Calculated properties

PET-MAD-S 1.6 (machine-learned potential) run on Nb5Se2S2(001) surface (C2/m), 20.8 Å thick finished: specific surface energy = 0.7 J m⁻²
PBEsol run on rock-salt CaSe(001) surface, 8.8 Å thick finished: specific surface energy = 0.4 J m⁻²
BLYP run on GaBi(100) surface (P4/nmm), 11.7 Å thick (remark: doubtful: it includes the strain energy of another functional's geometry) finished: specific surface energy = 0.2 J m⁻²
PBEsol run on ε-TaN(10-10) surface (P-62m), 10.5 Å thick finished: specific surface energy = 3.7 J m⁻²